Crystal & Space group & Case & Theory & Remark & Result \\
\hline
MgCaS2 & P4/mmm, #123 & - & HSE06+BSE & - & index of refraction n at a wavelength of 589 nm accounting for electron-hole attraction 2.550 \\
MoZn3N4 & Pmn21, #31 & - & HSE & - & theoretical band-gap energy 3.29 eV \\
NiNa2O2 & R-3m, #166 & - & GGA-PBEsol & doubtful & lattice parameter c 25.03 Å \\
Mo2TaN3 & R32, #155 & - & MS-B86bl & - & mean atomic volume 10.3 Å3/atom \\
Bi2SrO4 & C2/m, #12 & - & r²SCAN & - & theoretical minimum direct band gap 3.193 eV \\
In2La3 & I4/mmm, #139 & - & HSE & without LO-TO splitting & highest optical phonon frequency at Γ 106 1/cm \\
B3PAsSb & Cm, #8 & - & r²SCAN & - & mean atomic volume 14.3 Å3/atom \\
NbTa4HfC6 & P3m1, #156 & - & optB86b-vdW & - & DOS within ~0.4 eV of EF 0.306 states/eV per atom \\
Hf3S2Se2Te2 & P3m1 & -2.25% biaxial strain in the (0001) plane & rVV10 & - & DOS within ~0.2 eV of EF 0.258 states/eV per atom; energy difference ΔE with respect to the unstrained lattice 9.290 meV/atom; avg. in-plane stress (+ = tension) -2.480 GPa \\
Al2Cd2SiGeN6 & P1, #1 & - & HSE & - & maximum zone-centre phonon frequency ω_max of the modelled cell 895.5 1/cm; mixing energy relative to CdAlSiN3 and CdAlGeN3 in the P21 structure 2.451 meV/atom \\
RbK3Ge2As4 & Cm, #8 & - & HSE & - & formation enthalpy -0.46 eV/atom \\
Cd2CuAs2O8 & P-1, #2 & - & r²SCAN & without LO-TO splitting & highest optical phonon frequency at Γ 851 1/cm \\
CdZnMg2Se4 & Cm, #8 & +2% biaxial strain in the (010) plane & GGA-PBEsol & - & mean atomic volume 26.2 Å3/atom \\
PbSnNaKBr6 & R3, #146 & - & GGA-PBEsol & - & direction-averaged hole mass mh (harmonic mean) 0.430 mₑ; polycrystalline shear modulus in the Voigt-Reuss-Hill approximation 4.97 GPa; VRH-averaged elastic modulus E 13.75 GPa; single-crystal elastic constant C11 26.07 GPa; single-crystal elastic constant C12 17.49 GPa; single-crystal elastic constant C13 16.83 GPa \\
Sn2Ge2S3Se & Cm, #8 & -1% biaxial strain in the (001) plane & GGA-PBEsol & - & strain along the (001) plane normal 0.688 % \\
montroydite (HgO) & Pnma, #62 & +2% biaxial strain in the (001) plane, other dimensions held & rVV10 & without LO-TO splitting & highest optical phonon frequency at Γ 540 1/cm \\